## LiSc2Mg2Ti2C [R-3m]
r2SCAN meta-GGA results
formation energy: -0.22 eV atom⁻¹